Computed values

With r²SCAN + Boltzmann transport with electron-phonon scattering, we obtain for NiTe in No. 166 (remark: this method missed its lab check; without dispersion, so weakly bound layers or chains may lie too far apart) a phonon-limited electrical resistivity along a at 295 K of 18.9 micro-ohm cm, a ρph along the c axis at 295 K of 48.1 micro-ohm cm, a 295 K lattice-scattering resistivity ρph (harmonic mean over the three principal axes) of 23.7 micro-ohm cm and an electron mean free path at 295 K, ρλ/ρph of 4.69 nm. Calculations on wurtzite Al0.75Sc0.25N containing 33.3 at.% gallium relative to total cations (stress-free, one quasi-random Al20Ga16Sc12N48 cell, single domain) with DFT-PBEsol (remark: not checked against measurements) yield an elastic stiffness C11 of 300 GPa, an elastic stiffness C12 of 140 GPa, an elastic stiffness C13 of 122 GPa, an elastic stiffness C33 of 246 GPa and an elastic stiffness C44 of 87 GPa. Calculations on Ru adatom on Ru(1 ML)/Ir(111), pseudomorphic with transition-state theory on PBEsol with r²SCAN+rVV10's prefactor (remark: not checked against measurements; the added element's arrangement is assumed) yield a single-path hopping rate in the most favorable direction at 25 °C of 590 s⁻¹, a single-path hopping rate in the most favorable direction at 100 °C of 53000 s⁻¹, a single-path hopping rate in the most favorable direction at 250 °C of 9e+06 s⁻¹ and a single-path hopping rate in the most favorable direction at 400 °C of 1.6e+08 s⁻¹. With DFT-HSE06, we obtain for wurtzite Al0.75Sc0.25N with Mg on 12.5% of the cation sites and compensating vacancies on 4.17% of the N sites (stress-free, one quasi-random Al30Sc12Mg6N46 cell, single domain) (remark: the same calculation in r2SCAN+rVV10 missed its lab check) a d33 piezoelectric coefficient of 24.4 pm/V, a d31 piezoelectric coefficient of -8.4 pm/V, a d15 piezoelectric coefficient of -2.4 pm/V and a d33,f piezo coefficient of a clamped thin film (c-axis direction) of 13.92 pm/V. Calculations on the gas-phase reaction SiHMe(OEt)2 + H2O → SiMe(OH)(OEt)2 + H2 with r²SCAN-D4//PBE0-D3(BJ) yield an enthalpy of reaction at 298 K of -114.1 kJ mol⁻¹. Calculations on B–O bond cleavage in B(OH)2-OSi(OH)3 (a borosilicate glass cluster model) by NH3 in aqueous solution (3 further explicit waters, etchant at 1 mol/L, an alternative to the lowest path found, associative path) with ωB97M-V/SMD//B3LYP-D4 (remark: this method missed its lab check) yield a Gibbs energy of activation at 25 °C taken as the largest increase from the reactants or any preceding minimum of 99.3 kJ mol⁻¹. With ωB97M(2)//PBE0-D3(BJ), we obtain for the gas-phase reaction MoO2F2 → MoO2F + F a BDE at 298 K of 545.2 kJ mol⁻¹. Calculations on the gas-phase dissociation InMe(dmp) → InMe + dmp (dmp: 3-dimethylaminopropyl) with ωB97M-V//ωB97X-D3(BJ) (remark: not checked against measurements) yield a bond dissociation energy (BDE) at 0 K of 1.55 eV. Calculations on F on a lattice site (F_C) in diamond (C) (charge 0, spin 3/2, about C3v symmetry, nucleus: F with 1 C at 1.35 Å, part of the defect, 2.02 Å from the atom with the most spin) with r²SCAN on HSE06 geometries (remark: a state with opposed spins is lower; not HSE06's ground state) yield a site spin magnetisation (Voronoi-cell integration) of 0.191 electrons. Calculations on an O atom (bonded to 1 In, 1 Ga and 1 Zn; 3.04 Å from the defect) at interstitial H (charge -1; as a hydroxyl; nearest metals Zn at 2.5 Å, Ga at 2.5 Å, In at 2.7 Å, In at 2.8 Å and Ga at 3.0 Å) in amorphous indium gallium zinc oxide with an atomic ratio of In:Ga:Zn = 3:2:1 with LAK on r²SCAN geometries (remark: such values missed their lab check; a learned potential made the glass; metals trap two of the electrons, and in HSE06 such forms are almost never as stable as charge +1; the sign means little, as η is near 1) yield an oxygen-17 quadrupolar coupling C_Q of -2.76 MHz. With transition-state theory on optB88-vdW//r²SCAN+rVV10 (no better than guessing on published processes), we obtain for the initial uptake of (1-ethyl-1,4-cyclohexadiene)(ethylbenzene)ruthenium after the inhibitor butanal (100 Pa; a layer with a one-molecule gap in each cell wherever it stays) on bare Ru(0001) versus amorphous SiO2 with 4.1 OH per nm² (precursor at 10 Pa) (remark: r2SCAN+rVV10 missed its lab check on sticking probabilities; first steps on ideal surfaces, not a film's selectivity; one patch of a glass that a learned potential made; the reference surface relaxed to a lower form; the slab has a lower form; this approach missed its lab check on selectivity; uptake on Ru(0001) is rough; uptake on SiO2 is rough) an orders of magnitude by which uptake on Ru(0001) is faster than on SiO2 at 150 °C of -9.6. With DFT-PBEsol, we obtain for a supported Au_4 cluster on a single layer of WS2 (lowest form found, unreacted with the surface) (remark: the same calculation in r2SCAN+rVV10 missed its lab check) an Eb/n relative to isolated adatoms (positive = attractive) of 1.39 eV, a detachment energy of one atom to an isolated adatom of 2.19 eV, an energy per atom relative to the bulk metal of 1.43 eV, a cohesive energy per atom of the adsorbed cluster, including its bonding to the surface, vs. free atoms (positive = bound) of 2.30 eV and a ΔE of fission into supported clusters of size 2 and 2 of 1.24 eV. With r²SCAN+rVV10, we obtain for SiH2(NEt2)2 adsorbed on fluorinated monoclinic HfO2(-111), with 18.3 F per nm² (coverage 0.57 per nm², intact) (remark: the surface is metastable, as it has a lower form; a bond of the surface opens) a distortion energy of the surface on adsorption of 2.00 eV, an E(adsorbate in adsorbed geometry) − E(relaxed free adsorbate) of 0.84 eV, an interaction energy between the deformed adsorbate and the deformed surface of -4.08 eV and an E_ads,nl (nonlocal dispersion part of the adsorption energy) of -0.48 eV. With DFT-r2SCAN, we obtain for an O atom (bonded to 3 In; 2.94 Å from the defect) at an O vacancy holding two H (charge +2; as one H on metal and a hydroxyl; the missing O was bonded to 3 In; nearest metals In at 1.9 Å, In at 2.1 Å, In at 2.3 Å, In at 3.1 Å and Ga at 3.3 Å) in amorphous indium gallium zinc oxide with an atomic ratio of In:Ga:Zn = 2:1:1 (remark: such values missed their lab check; a learned potential made the glass) an oxygen-17 quadrupolar coupling C_Q of 5.38 MHz and an asymmetry parameter η of the electric field gradient tensor of 0.40. Calculations on the reaction N-H* + MoCl5 → N-MoCl4* + HCl on amorphous Si3N4 film surface with NH2 and NH site densities of 4.3 and 4.3 nm⁻², respectively (1.16 nm² cell) with HSE06-D3(BJ)//r²SCAN+rVV10 (remark: r2SCAN+rVV10 missed its lab check on barriers; its edge-sharing tetrahedra may be unusually reactive; one patch of a glass that a learned potential made; the slab has a lower form) yield a saddle-point energy relative to the isolated reactants of -1.27 eV. With HSE06 on r²SCAN geometries, we obtain for an In atom (bonded to 5 O and 1 H; to 5 O without the defect; 2.06 Å from the defect) at interstitial H (charge -1; as H on metal; nearest metals In at 1.8 Å, In at 2.1 Å, Zn at 2.9 Å, In at 3.4 Å and In at 3.5 Å) in low-density a-InGaZnO4 (ρ = 5.53 g/cm³) (remark: such values missed their lab check, which had only other elements; a learned potential made the glass; usually not the lowest form at this charge) a C_Q (e²qQ/h) of ¹¹⁵In of -171 MHz.